Calculated properties

When Ni<sub>2</sub>RuTiSi<sub>5</sub> (P3m1) is calculated with PBEsol, the reflectance at 589 nm is 53.16 %, the refractive index at 589 nm is 3.715, the extinction coefficient at 589 nm is 3.081, the refractive index at 193 nm is 1.732 and the extinction coefficient at 193 nm is 2.651.

We ran HSE06+BSE on Hf<sub>2</sub>PbSrO<sub>6</sub> (Imm2) (-1.5% isotropic strain within the (100) plane) and found that its reflectance at 589 nm is 16.92 % and its refractive index at 589 nm is 2.397.